Ga4PbSi (#160), Sn substituting for Ga (Sn_Ga) (site 3 of 4), doped with 25% tin; LAK; DOS near E_F (about ±0.4 eV) 0.430 states/eV per atom
Sc3AlN4 (#139), S substituting for N (S_N) (next to 1 Al and 5 Sc), substitution level 1/16; WC (remark: doubtful: it includes the strain energy of another functional's geometry); substitution energy 2.14 eV
Sb4S3Te3, neutral S-on-Sb antisite (S_Sb) (next to 2 S and 4 Te) in a sheet, 20 atoms per supercell, pure elements as reference; r2SCAN+SOC (remark: doubtful: it includes the strain energy of another functional's geometry); E_f 0.94 eV
NaNO2 (#44), C substituting for O (C_O), substitution level 1/16; r2SCAN; substitution energy 2.90 eV